When orthorhombic ReIrAl4 (F222) is calculated with r2SCAN meta-GGA, the net spin moment is 0.00 μ_B/atom.

When rhombohedral Y2Ag3Sb3 (R3c) is calculated with r²SCAN+rVV10, the net spin moment is 0.00 μ_B/atom.

We ran r2SCAN meta-GGA on hexagonal Nb4GaC3 (P63/mmc) and found that its volume is 12.9 Å^3/atom.

When trigonal YTiRuO6 (P-31c) (double counting: following, bands: pbesol, kelvin: 600) is calculated with PBEsol+DMFT at 600 K, paramagnetic, the DMFT band gap in the paramagnetic phase is 1.3 eV, the largest long-time local moment (z component, paramagnetic DMFT) is 2.39 Bohr magnetons and the largest instantaneous local magnetic moment along one axis from DMFT is 2.70 Bohr magnetons.

When monoclinic Ba2SnGeO6 (P21/c) is calculated with r2SCAN meta-GGA, the volume is 16.1 Å^3/atom.

When rhombohedral Nb2FeC (R-3m) is calculated with r2SCAN meta-GGA, the bulk modulus is 174 GPa.

We ran r2SCAN meta-GGA on tetragonal Sc2Rh5AlB2 (P4/mmm) and found that its ΔHf is -0.70 eV atom⁻¹.

We ran r2SCAN meta-GGA on beta-CoSn3 and found that its volume is 21.0 Å^3/atom.

We ran r²SCAN+U on monoclinic YNiCoO4 (P21/m) and found that its volume is 10.8 Å^3/atom.

When monoclinic La2CuTiO6 (C2/c) is calculated with HSE06 hybrid DFT, the ΔHf is -2.90 eV atom⁻¹.

We ran r²SCAN+rVV10 on SiS2 (Pna21) (no spin) and found that its ΔHf is -0.72 eV atom⁻¹. In the lab, SiS2 (Ibam) shows a formation enthalpy of -250.6 kJ/mol (298 K).

When monoclinic Cs2NiMnO4 (P2) is calculated with r²SCAN+U, the density is 5.06 g cm⁻³ and the formation energy with respect to competing phases is 195 meV atom⁻¹.

When rhombohedral CdMn2WO6 (R3) is calculated with r²SCAN+U+rVV10, the modulus of rigidity is 52.7 GPa and the Young's modulus of elasticity is 141 GPa.

When rhombohedral FeCoGe2 (R3m) is calculated with r2SCAN meta-GGA (remark: the magnetic order is undecided), the net spin moment is 0.00 μ_B/atom.

We ran r²SCAN+D4 on BiSe2 (C2/m) and found that its volume is 29.7 Å^3/atom.

When hexagonal PtZn2 (P-6m2) (non-spin-polarized) is calculated with r2SCAN meta-GGA, the density is 12.35 g cm⁻³, the crystal binding energy relative to isolated atoms is 3.27 eV atom⁻¹ and the DOS at the Fermi level is 0.238 per eV per atom.

When triclinic CsAg2Fe3F12 (P1) is calculated with r²SCAN, by a search for non-collinear orders, the net magnetisation with non-collinear spins allowed is 0.57 μB per formula unit.

We ran r²SCAN+rVV10 on monoclinic CoTiMoS6 (Pm) and found that its volume is 17.1 Å^3/atom.

When orthorhombic Cu2Mn3Se4 (Pna21) is calculated with r2SCAN meta-GGA, the volume is 20.3 Å^3/atom.

When the hexagonal HfN (10-11) surface (P63/mmc) is calculated with r2SCAN meta-GGA, the WF is 3.15 eV. As measured, HfN (Fm-3m) has a work function of 3.7 eV.

We ran r²SCAN+U on FeMoO4 (P-421m) and found that its ΔHf is -1.85 eV atom⁻¹. Measurements on FeMoO4 (phase not stated) find a formation enthalpy of -1075 kJ/mol (298 K).

When rhombohedral CoAuSe2 (R-3m) is calculated with r²SCAN+rVV10, the calculated band-gap energy is 0.00 eV.

When rhombohedral AuRhS2 (R-3m) is calculated with AFQMC on cohesion (against r²SCAN), the AFQMC correction to the cohesive energy is 0.11 eV atom⁻¹.

When the orthorhombic InSn2Sb (110) surface (Pmmn) is calculated with r²SCAN+rVV10, the γ_surf is 0.68 J m⁻².